FE Hf0.5Zr0.5O2(111) (Pca2_1) between (111)-oriented iridium plates with no voltage across them, 6 cation planes thick, ordered alloy, fcc Ir strained to fit the film, abrupt single-domain model, polarization counted from cubic fluorite, with 1 O added for each outermost cation at its top interface, polarized toward the top interface by TASK on r2SCAN+rVV10 geometries (remark: not checked against measurements) -> change in electron barrier height at the top interface relative to the stoichiometric interface 1.02 eV
(001)-oriented polar orthorhombic Hf0.5Zr0.5O2 (space group Pca2_1) between short-circuited oxygen-terminated IrO2(100) electrodes, 8 cation planes thick, ordered alloy, rutile IrO2 strained to fit the film, abrupt single-domain model, polarization counted from cubic fluorite, with 1/2 O removed and 1/2 F added for each outermost cation at its top interface, polarized toward the top interface by TASK on r2SCAN+rVV10 geometries (remark: not checked against measurements; an electrode reconstructed; the film became distorted at an interface; the reference film became distorted at an interface) -> change in electron barrier height at the top interface relative to the stoichiometric interface 0.11 eV
(001)-oriented polar orthorhombic Hf0.5Zr0.5O2 (space group Pca2_1) between short-circuited titanium-terminated TiN(111) electrodes, 8 cation planes thick, ordered alloy, rock-salt TiN strained to fit the film, abrupt single-domain model, polarization counted from cubic fluorite, with La in place of all the outermost cations and 1/2 O removed for each outermost cation at its top interface, polarized away from the top interface by r2SCAN+rVV10 (remark: not checked against measurements; the film became distorted at an interface; the reference film became distorted at an interface) -> change in electron barrier height at the top interface relative to the stoichiometric interface 0.86 eV
short-circuited Mo(110)/ZrO2(001)/Mo(110) capacitor with a polar Pca2_1 film, 8 cation planes thick, bcc Mo strained to fit the film, abrupt single-domain model, polarization counted from cubic fluorite, with 1/2 H added for each outermost cation at its top interface, polarized toward the top interface by TASK on r2SCAN+rVV10 geometries (remark: not checked against measurements) -> change in electron barrier height at the top interface relative to the stoichiometric interface -0.08 eV